Calculated properties

Task: estimate the r2SCAN+rVV10 result for Cu/Cu(111), single adatom at a B-type step with alternating Cu and Ag edge atoms (remark: this method missed its lab check on metal adatoms; the added element's arrangement is assumed; one such structure, met by chance).
Answer: adsorption energy from the free atom, once it has entered or rearranged the surface -4.125 eV

Task: estimate the r2SCAN+rVV10 result for an adsorbed Si monomer on the clean (0001) surface of beta-Si₃N₄ (remark: not checked against measurements; the surface is metastable, as it has a lower form; one such structure, met by chance).
Answer: adsorption energy from the free atom, once it has entered or rearranged the surface -5.536 eV